Calculated properties

Q: What does DFT-PBEsol give for ordered ZnS0.5Se0.5 (#122)?
A: The lowest optical phonon at the zone centre (negative if imaginary) is 75.86 cm⁻¹, the mean lattice thermal conductivity at 300 K is 17.55 W/(m K), the lattice thermal conductivity across the c axis at 300 K is 17.07 W/(m K), the lattice thermal conductivity along the c axis at 300 K is 18.50 W/(m K) and the mean lattice thermal conductivity at 300 K with a single isotope of each element is 18.44 W/(m K).